Simulation summary

Formula, System, Functional, Remark, Result
solid W(C3H6N2)(CO)5 (C3H6N2 has SMILES [C-]1=[NH+]CCN1), "molecular solid, P1̄, 2 f.u. per primitive cell", r2SCAN+rVV10//rev-vdW-DF2, the same calculation in rev-vdW-DF2 missed its lab check on differences between like compounds; melting and decomposition are ignored; a very soft mode may overstate the entropy and pressure, log10 of the vapor pressure in Pa (25 °C) -4.6; log10 of the vapor pressure in Pa (75 °C) -1.4; log10 of the vapor pressure in Pa (125 °C) 0.9; log10 of the vapor pressure in Pa (175 °C) 2.7; sublimation temperature at a vapor pressure of 1 Torr 431 K
crystalline Mn(CO)₅Br, "molecular crystal, space group Pnma, Z = 4", rev-vdW-DF2, "this method missed its lab check on differences between like compounds; melting and decomposition are ignored; this method overstates metal-organics' vapor pressures, on average over tenfold; this functional's sublimation energies depend on the pseudopotentials", log10 of the vapor pressure in Pa (-25 °C) -0.1; log10 of the vapor pressure in Pa (25 °C) 2.5; log10 of the vapor pressure in Pa (75 °C) 4.4; sublimation temperature at a vapor pressure of 1 Torr 289 K